crystal; system; theory; remark; result
loss of one H atom from adsorbed Ni(C₂H₅)Cl to the Al/Ni-terminated NiAl(110) surface, leaving Ni(C₂H₄)Cl* and H*; -; harmonic transition-state theory on optB88-vdW//rev-vdW-DF2; "the same calculation in rev-vdW-DF2 missed its lab check on barriers; the barrier may be too low, as DFT didn't follow the whole path"; "log10 of the forward rate constant in s⁻¹ (200 °C) 8.0; log10 of the forward rate constant in s⁻¹ (300 °C) 8.8; log10 of the forward rate constant in s⁻¹ (400 °C) 9.4; log10 of the backward rate constant in s⁻¹ (300 °C, per site at unit coverages) 7.1"
surface reaction Mo(NH)F₂(ads) + H(ads) → Mo(NH)F(ads) + HF(ads) on Mo/N-terminated β-Mo₂N(001); -; harmonic transition-state theory on RPBE//rev-vdW-DF2; -; "log10 of the forward rate constant in s⁻¹ (200 °C, per site at unit coverages) -3.4; log10 of the forward rate constant in s⁻¹ (300 °C, per site at unit coverages) -0.5; log10 of the forward rate constant in s⁻¹ (400 °C, per site at unit coverages) 1.6; log10 of the backward rate constant in s⁻¹ (300 °C, per site at unit coverages) 11.2"
the reaction Al(CH3CH(CH2)CH3)F* → Al(CH3CH(CH2)CH3)* + F* on Al/Rh-terminated RhAl(110); -; harmonic transition-state theory on optB88-vdW//rev-vdW-DF2; the same calculation in rev-vdW-DF2 missed its lab check on barriers; "log10 of the forward rate constant in s⁻¹ (200 °C) 5.3; log10 of the forward rate constant in s⁻¹ (300 °C) 6.7; log10 of the forward rate constant in s⁻¹ (400 °C) 7.7; log10 of the backward rate constant in s⁻¹ (300 °C, per site at unit coverages) 11.9"
reaction Al(acac)Cl* → Al(acac)* + Cl* on Al-terminated θ-CuAl2(001); acac: acetylacetonate; harmonic transition-state theory on optB88-vdW//rev-vdW-DF2; "the same calculation in rev-vdW-DF2 missed its lab check on barriers; the surface itself rearranges"; "log10 of the forward rate constant in s⁻¹ (200 °C) 2.5; log10 of the forward rate constant in s⁻¹ (300 °C) 4.4; log10 of the forward rate constant in s⁻¹ (400 °C) 5.7; log10 of the backward rate constant in s⁻¹ (300 °C, per site at unit coverages) 10.2"